{"formula": "inward N diffusion at Pt(111)", "case": "θ_N = 10.6 nm⁻² (5 atoms/cell), least-bound atom, IS: lowest subsurface minimum at depth ≤ 2.15 Å, FS: lowest minimum at depth 2.15–4.3 Å, rest of the adlayer still adsorbed", "xc": "rev-vdW-DF2", "remark": "not checked against measurements", "overall barrier height excluding zero-point energy [eV]": 1.15, "ΔZPE‡ [eV]": -0.05, "rate prefactor ν at 300 °C [s⁻¹]": 1.1e+13}
{"formula": "near-surface N out-diffusion in Ru(10-10)", "case": "3 N adatoms per cell (4.3 nm⁻²), the most weakly bound one resurfacing from its preferred site at most 2.15 Å deep to its preferred surface site while the rest remain adsorbed", "xc": "rev-vdW-DF2", "remark": "not checked against measurements", "overall barrier height excluding zero-point energy [eV]": 0.05, "ΔZPE‡ [eV]": -0.01, "rate prefactor ν at 300 °C [s⁻¹]": 6.2e+12}
{"formula": "(0001) LaF3", "case": "ligand transfer F* + SiFCl3 → Cl* + SiF2Cl2, which hands Cl to a top La atom (originally bonded to 9 F), 1.33 nm² slab cell", "xc": "RPBE//r2SCAN+rVV10", "remark": "r2SCAN+rVV10 missed its lab check on barriers; a lower path may exist; a more strongly bound state lies off this path; other bonds change too", "overall activation barrier including product desorption (maximum energy increase from any state to a subsequent one) [eV]": 0.73}
{"formula": "inward B diffusion at Mo(100)", "case": "1.3 × 10¹⁴ B atoms/cm², from the preferred adsorption site to the preferred site up to 2.15 Å below the surface", "xc": "RPBE on rescaled rev-vdW-DF2 geometries", "remark": "not checked against measurements; the saddle leads to a state with a displaced host atom", "overall barrier height excluding zero-point energy [eV]": 2.13}
{"formula": "outward transport of phosphorus atoms at the IrSi (011) facet terminated by silicon", "case": "b < a < c, 1.3×10¹⁴ P atoms/cm², outward from the best site 2.15 to 4.3 Å down to the best site in the top 2.15 Å", "xc": "RPBE on rescaled rev-vdW-DF2 geometries", "remark": "not checked against measurements; a whole plane shifted sideways, so it may depend on the slab's size; the saddle leads to a state with a displaced host atom", "overall barrier height excluding zero-point energy [eV]": 0.89}
{"formula": "AlOF in the amorphous phase", "case": "ligand transfer F* + CCl4 → Cl* + CFCl3, which hands Cl to a top Al atom (originally bonded to 4 F and 2 O), 1.39 nm² slab cell", "xc": "rev-vdW-DF2//r2SCAN+rVV10", "remark": "r2SCAN+rVV10 missed its lab check on barriers; a higher saddle may lie on the way; includes a rearrangement after desorption; one site of one small amorphous model; the starting site has a lower form", "overall activation barrier including product desorption (maximum energy increase from any state to a subsequent one) [eV]": 1.17}
{"formula": "pristine bixbyite In2O3(111)", "case": "etch step *OH + *OH → *O + H2O(g) (H2O forming from OH and a neighbouring OH; once the site has reacted with 2 HBr), A_cell = 1.78 nm²", "xc": "HSE06-D3(BJ)//r2SCAN+rVV10", "remark": "not checked against measurements; a better way to the gas may need less; the initial surface may have a lower form", "overall E_a (max. rise from any state to a later one, incl. desorption) [eV]": 2.65}
{"formula": "Ti(0001) with 3.4 Br/nm² on the terrace", "case": "etch step *TiBr2 + *Br → TiBr3(g) (the Ti is an adatom, and takes Br from the terrace), 1.19 nm² slab cell", "xc": "rev-vdW-DF2//r2SCAN+rVV10", "remark": "not checked against measurements; a higher saddle may lie on the way; its electronic state is in doubt; r2SCAN+rVV10's magnetism here may be an artefact; the open-shell product is less sure", "overall activation barrier including product desorption (maximum energy increase from any state to a subsequent one) [eV]": 5.36}
{"formula": "O in-diffusion at Al-terminated NiAl(100)", "case": "1.5 O atoms/nm², from the lowest-energy site within 2.15 Å below the surface to the lowest-energy site at a depth of 2.15–4.3 Å", "xc": "r2SCAN+rVV10 on rescaled rev-vdW-DF2 geometries", "remark": "not checked against measurements", "overall barrier height excluding zero-point energy [eV]": 0.54}
{"formula": "fluorinated α-Al2O3(0001), θ(F) = 10.2 nm⁻²", "case": "ligand transfer F* + Sn(acac)2 → acac* + SnF(acac), which hands acac to a top Al atom (originally bonded to 2 O and 2 F), 1.37 nm² slab cell", "xc": "RPBE//r2SCAN+rVV10", "remark": "r2SCAN+rVV10 missed its lab check on barriers; a lower path may exist; a more strongly bound state lies off this path; the saddle covers only part of the step; the saddle may be that of another motion; the starting site has a lower form", "overall activation barrier including product desorption (maximum energy increase from any state to a subsequent one) [eV]": 0.64}
{"formula": "outward transport of fluorine atoms at the ZrSi2 (021) facet terminated by silicon", "case": "cell axes with c < a < b, adsorbed F at 9.8 nm⁻² (6/cell), least-bound atom only, rest left on the surface, outward from its best site 2.58–5.16 Å into the slab to its best site in the top 2.58 Å", "xc": "rev-vdW-DF2", "remark": "not checked against measurements; a lower minimum on the inner side makes the barrier from there higher; the saddle leads to a state with another adatom moved", "overall barrier height excluding zero-point energy [eV]": 0.61, "ΔZPE‡ [eV]": -0.02, "rate prefactor ν at 300 °C [s⁻¹]": 6e+12}
{"formula": "inward diffusion of C at the Al-terminated γ-TiAl(110) surface", "case": "indices of the four-atom cell, 1.5 C atoms/nm², from its most stable site up to 2.15 Å deep to that 2.15 to 5 Å deep", "xc": "r2SCAN+rVV10 on rescaled rev-vdW-DF2 geometries", "remark": "not checked against measurements; the slab may have a lower magnetic state; a whole plane shifted sideways, so it may depend on the slab's size", "overall barrier height excluding zero-point energy [eV]": 2.69}